Simulation summary

1. Ni$_{4}$SiGe$_{3}$ (space group Pmn2$_{1}$), +1.5% uniaxial strain along [001]: LDA (remark: doubtful) elastic strain energy 1.282 meV atom⁻¹
2. LuSe (space group P63/mmc): LDA (remark: doubtful) ΔE relative to the B1 phase 46.84 meV atom⁻¹
3. Eu3RhZn10 (space group Pmmm): PBE+U E$_{form}$ -0.22 eV atom⁻¹
4. Ca$_{2}$LaCP (space group P4mm), +1.5% biaxial strain in the (001) plane, other dimensions held: r2SCAN (remark: doubtful: the gap is so narrow that the bands may be crossed or inverted) calculated direct gap E$_{g}$,dir 0.691 eV
5. CaHf2O5 (space group Cmcm), -0.75% biaxial strain in the (001) plane: r2SCAN mean atomic volume 14.3 Å^3/atom
6. GaAl2BAs4 (space group P3m1): PBE ρ 4.252 g/cm3, average nearest-neighbour interatomic distance 2.336 Å, lattice parameter a 3.886 Å, lattice parameter c 12.97 Å, average first-shell bond length around the As site 2.393 Å
7. Al$_{3}$BP$_{4}$ (space group P-43m): LDA frequency of the lowest Γ-point optical mode (negative values denote imaginary frequencies) 151.0 cm^-1
8. Ca3Cd3Sb4 (space group P-42m), at 6 GPa: HSE06 calculated direct gap E$_{g}$,dir 1.410 eV
9. In$_{3}$Ga$_{2}$Sb$_{5}$ (space group Cm), +2.4% uniaxial strain along [100]: PBEsol mean atomic volume 32.6 Å^3/atom
10. MnFe$_{2}$Pt$_{4}$Ni$_{5}$ (space group Pmmm), -2% uniaxial strain along [100]: SevenNet-l3i5 (machine-learned potential) mean atomic volume 12.9 Å^3/atom
11. SnSi$_{2}$ (space group I-4m2): PBE0@PBE calculated E$_{g}$ 1.38 eV
12. CoPt3Si4 (space group Pm): PET-OMat-S (machine-learned potential) frequency of the lowest Γ-point optical mode (negative values denote imaginary frequencies) 51.08 cm^-1
13. MnNiAs$_{2}$ (space group P-3m1), -2.4% biaxial strain in the (0001) plane: optB88-vdW (remark: not the ground state) electronic density of states near the Fermi level (within about 0.2 eV) 0.550 states/eV per atom, Fermi velocity averaged over the Fermi surface 4.774 10⁵ m/s, electron spin polarization in an energy window around E$_{F}$ -24.57 %, maximum local spin moment 2.375 μ_B
14. Hf$_{3}$TiN$_{4}$ (space group R-3m), +2.4% biaxial strain in the (10-10) plane: PBEsol mean atomic volume 11.3 Å^3/atom
15. Zn$_{3}$SSe$_{2}$ (space group P-3m1), at 3 GPa: PBEsol lattice parameter a 3.615 Å, lattice parameter c 8.954 Å, ρ 6.329 g/cm3, average nearest-neighbour interatomic distance 2.549 Å, ⟨d$_{NN}$⟩ (Zn site, 6-fold coordination) 2.566 Å
16. RbNiFeAs2 (space group I-4m2): PBE mean atomic volume 21.1 Å^3/atom